thallium silver uranium bromide (Tl2AgUBr8) (space group P2/m, #10)
functional: r²SCAN+U
U 5f orbital occupancy per atom: 2.7
VBM-referenced center of mass of the occupied U 5f partial DOS: -1.73 eV
Br 4p orbital occupancy per atom: 5.3
VBM-referenced center of mass of the occupied Br 4p partial DOS: -2.08 eV

As1 B2 Ru5 Sc2 (space group P4/mbm, #127), ruthenium-99 Mössbauer spectra
functional: r²SCAN
average isomer shift relative to Ru metal: -0.30 mm/s

Nd3Sb5O12 (space group I-43m)
functional: HSE06
remark: 4f levels left out
computed electronic band gap: 4.28 eV

CeFe4Sb12 skutterudite
functional: r²SCAN
N_5d(EF) of Ce in states/(eV·Ce atom): 0.098
N_4f(EF) of Ce in states/(eV·Ce atom): 0.50
N_3d(EF) of Fe in states/(eV·Fe atom): 0.51
N_5s(EF) of Sb in states/(eV·Sb atom): 0.008
N_5p(EF) of Sb in states/(eV·Sb atom): 0.070

C1 Cl1 N3 Y2 (space group Cmmm, #65)
functional: r²SCAN
volume per atom: 15.7 Å^3/atom

B1 hafnium nitride
functional: r²SCAN
ε″ (interband, 0.5 eV): 4.4
ε″ (interband, 0.75 eV): 1.9
ε″ (interband, 1 eV): 1.1
ε″ (interband, 1.25 eV): 0.79
ε″ (interband, 1.5 eV): 0.60
ε″ (interband, 2 eV): 0.41

lead cadmium fluoride (PbCd2F8) (space group I-42m, #121)
functional: HSE06
computed minimum direct band gap: 4.02 eV
computed energy gap including spin-orbit interaction: 3.54 eV
computed SOC-corrected minimum direct gap: 4.04 eV

ordered Hf2Sn0.5Ge0.5 (space group P4/mcc, #124)
functional: r²SCAN
electric field gradient Vzz at Ge: 12.9 ×10²¹ V/m²
asymmetry parameter of the electric field gradient at Ge: 0.00
modulus of the germanium nuclear quadrupole coupling e²Qq/h: 61.2 MHz
highest Ge NQR frequency: 10.2 MHz

sodium thallium plutonium oxide (Na2Tl3PuO6) (space group C2/m, #12)
functional: r²SCAN+U
maximum spin moment within an atomic sphere: 1.26 Bohr magnetons

Ti-Fe-Ru compound Ti3FeRu4 (space group P4/mmm, #123)
functional: r²SCAN
shortest Fe–Ru bond length: 2.62 Å
shortest Ti–Ru bond length: 2.62 Å

silver scandium tin telluride (AgScSnTe3) (space group P21/m, #11)
functional: r²SCAN+rVV10
density: 6.48 g/cm^3

B2 Ge1 Mg2 Rh5 (space group P4/mbm, #127)
functional: r²SCAN
unscreened plasma energy of the conduction electrons: 2.87 eV
solar absorptivity of the opaque material: 48 %
luminous transmittance T_lum for a 10 nm thin film: 27 %
mean imaginary dielectric constant ε₂ due to interband transitions at wavelengths of 800 to 2500 nm: 32

DyNiGe2 (space group Cmcm)
functional: r²SCAN
CIE L*: 74
color coordinate a*: 2
CIE b*: 0.00
CIE 1976 a,b chroma: 2

La-Mg-Co compound La5MgCo2 (space group Immm, #71)
functional: r²SCAN
optical reflectivity R at 450 nm: 57 %
optical reflectivity R at 550 nm: 58 %
optical reflectivity R at 633 nm: 59 %
optical reflectivity R at 650 nm: 60 %

strontium iron molybdenum oxide (Sr5FeMo4O15) (space group P1, #1)
functional: r²SCAN+U
bulk-to-shear modulus ratio: 1.95
speed of longitudinal sound waves: 6.97 km/s
shear wave velocity: 3.84 km/s
vm: 4.28 km/s
T_Debye: 547 K
minimum lattice thermal conductivity: 1.5 W/(m K)

La-Mg-Ir-In compound LaMgIrIn3 (space group Pmma, #51)
functional: r²SCAN
ρλ along the worst axis: 22.9 ×10⁻¹⁶ Ω m²